Crystal & Symmetry & Case & Theory & Theoretical energy gap [eV] \\
\hline
CoAsO$_4$ & C2/m & under 6 GPa pressure & evGW0@PBEsol & 2.87 \\